We ran ωB97M(2)//PBE0-D3(BJ) on the gas-phase reaction SiH3Cl → SiH3 + Cl and found that its bond-breaking enthalpy at 298 K is 455.4 kJ mol⁻¹.
We ran CCSD(T)//PBE0-D3(BJ) on the gas-phase reaction InH3(py) → InH3 + pyridine (py: pyridine) and found that its bond-breaking enthalpy at 298 K is 82.8 kJ mol⁻¹.
We ran ωB97M-V//PBE0-D3(BJ) on the gas-phase reaction As(OtBu)3 → As(OtBu)2 + OtBu (remark: not checked against measurements) and found that its bond-breaking enthalpy at 298 K is 323.2 kJ mol⁻¹, its reaction Gibbs energy, ΔrG, at T = 298 K and p = 1 bar is 261 kJ mol⁻¹, its reaction Gibbs energy, ΔrG, at T = 500 K and p = 1 bar is 217 kJ mol⁻¹ and its reaction Gibbs energy, ΔrG, at T = 700 K and p = 1 bar is 174 kJ mol⁻¹.
When the gas-phase reaction Ru(PhEt)(C4H6) → Ru(C4H6) + PhEt (C4H6: butadiene, PhEt: ethylbenzene) is calculated with r2SCAN-D4//PBE0-D3(BJ) (remark: not checked against measurements), the bond-breaking enthalpy at 298 K is 310.2 kJ mol⁻¹.
We ran ωB97M(2)//PBE0-D3(BJ) on the gas-phase reaction Ti(NEt2)(OMe)3 → Ti(OMe)3 + NEt2 (remark: not checked against measurements) and found that its bond-breaking enthalpy at 298 K is 295.3 kJ mol⁻¹.
We ran PBE0-D3(BJ) on the gas-phase reaction HfCl3(OSiH3) → HfCl2(OSiH3) + Cl (remark: not checked against measurements) and found that its bond-breaking enthalpy at 298 K is 504.9 kJ mol⁻¹ and its entropy change of the reaction at 298 K and 1 bar is 157 J/(mol K).
We ran ωB97M(2)//PBE0-D3(BJ) on the gas-phase reaction TiCl3(OH) → TiCl3 + OH (remark: not checked against measurements) and found that its bond-breaking enthalpy at 298 K is 430.3 kJ mol⁻¹.
When the gas-phase reaction AlMe3(PH3) → AlMe3 + PH3 is calculated with CCSD(T)//PBE0-D3(BJ), the bond-breaking enthalpy at 298 K is 40.1 kJ mol⁻¹.
We ran ωB97M-V//PBE0-D3(BJ) on the gas-phase reaction InCl3(NH3) → InCl3 + NH3 (remark: this method missed its lab check) and found that its bond-breaking enthalpy at 298 K is 120.6 kJ mol⁻¹, its reaction Gibbs energy, ΔrG, at T = 298 K and p = 1 bar is 81 kJ mol⁻¹, its reaction Gibbs energy, ΔrG, at T = 500 K and p = 1 bar is 53 kJ mol⁻¹ and its reaction Gibbs energy, ΔrG, at T = 700 K and p = 1 bar is 25 kJ mol⁻¹.
We ran r2SCAN-D4//PBE0-D3(BJ) on the gas-phase reaction ZrBr → Zr + Br (remark: not checked against measurements; spin-orbit coupling is treated only roughly; a ground state's spin is unsure) and found that its bond-breaking enthalpy at 298 K is 433.1 kJ mol⁻¹.
We ran CCSD(T)//PBE0-D3(BJ) on the gas-phase reaction InMe2(CH2tBu) → InMe2 + CH2tBu (remark: not checked against measurements) and found that its bond-breaking enthalpy at 298 K is 259.3 kJ mol⁻¹.
We ran ωB97M-V//PBE0-D3(BJ) on the gas-phase reaction S(NEtMe)2 → S(NEtMe) + NEtMe (remark: not checked against measurements) and found that its bond-breaking enthalpy at 298 K is 199.7 kJ mol⁻¹, its reaction Gibbs energy, ΔrG, at T = 298 K and p = 1 bar is 137 kJ mol⁻¹, its reaction Gibbs energy, ΔrG, at T = 500 K and p = 1 bar is 94 kJ mol⁻¹ and its reaction Gibbs energy, ΔrG, at T = 700 K and p = 1 bar is 52 kJ mol⁻¹.
When the gas-phase reaction BMe3(NH2Me) → BMe3 + MeNH2 is calculated with r2SCAN-D4//PBE0-D3(BJ) (remark: this method missed its lab check), the bond-breaking enthalpy at 298 K is 73.4 kJ mol⁻¹.
When the gas-phase reaction Ti(NiPr2)(OMe)3 → Ti(OMe)3 + NiPr2 is calculated with CCSD(T)//PBE0-D3(BJ) (remark: not checked against measurements), the bond-breaking enthalpy at 298 K is 306.6 kJ mol⁻¹.
We ran PBE0-D3(BJ) on the gas-phase reaction ScCp2(OMe) → ScCp2 + OMe (remark: not checked against measurements) and found that its bond-breaking enthalpy at 298 K is 414.9 kJ mol⁻¹ and its entropy change of the reaction at 298 K and 1 bar is 178 J/(mol K).
When the gas-phase reaction Al(OMe)3 → Al(OMe)2 + OMe is calculated with ωB97M(2)//PBE0-D3(BJ) (remark: not checked against measurements), the bond-breaking enthalpy at 298 K is 472.5 kJ mol⁻¹.
When the gas-phase reaction Co(dmap)2 → Co(dmap) + dmap (dmap: 1-dimethylamino-2-propoxo) is calculated with ωB97M-V//PBE0-D3(BJ) (remark: not checked against measurements), the bond-breaking enthalpy at 298 K is 477.0 kJ mol⁻¹, the reaction Gibbs energy, ΔrG, at T = 298 K and p = 1 bar is 403 kJ mol⁻¹, the reaction Gibbs energy, ΔrG, at T = 500 K and p = 1 bar is 352 kJ mol⁻¹ and the reaction Gibbs energy, ΔrG, at T = 700 K and p = 1 bar is 302 kJ mol⁻¹.
We ran CCSD(T)//PBE0-D3(BJ) on the gas-phase reaction TaMeCl4 → TaMeCl3 + Cl and found that its bond-breaking enthalpy at 298 K is 370.4 kJ mol⁻¹.
When the gas-phase reaction Bi(NMe2)3 → Bi(NMe2)2 + NMe2 is calculated with ωB97M(2)//PBE0-D3(BJ) (remark: not checked against measurements), the bond-breaking enthalpy at 298 K is 197.2 kJ mol⁻¹.
When the gas-phase reaction GeH3F → GeH2F + H is calculated with CCSD(T)//PBE0-D3(BJ), the bond-breaking enthalpy at 298 K is 359.0 kJ mol⁻¹.
We ran PBE0-D3(BJ) on the gas-phase reaction Si(nBu)(OMe)3 → Si(OMe)3 + nBu and found that its bond-breaking enthalpy at 298 K is 374.6 kJ mol⁻¹ and its entropy change of the reaction at 298 K and 1 bar is 203 J/(mol K).
We ran ωB97M(2)//PBE0-D3(BJ) on the gas-phase reaction Sc(acnac)3 → Sc(acnac)2 + acnac (acnac: 4-methylamino-3-penten-2-onato) (remark: not checked against measurements; the functionals disagree widely) and found that its bond-breaking enthalpy at 298 K is 478.0 kJ mol⁻¹.
We ran CCSD(T)//PBE0-D3(BJ) on the gas-phase reaction Rh(CO)3(NO) → Rh(CO)2(NO) + CO (remark: not checked against measurements; a large T1 diagnostic) and found that its bond-breaking enthalpy at 298 K is 94.9 kJ mol⁻¹.
When the gas-phase reaction Ta(NtBu)(OMe)3 → Ta(NtBu)(OMe)2 + OMe is calculated with ωB97M(2)//PBE0-D3(BJ) (remark: not checked against measurements), the bond-breaking enthalpy at 298 K is 473.4 kJ mol⁻¹.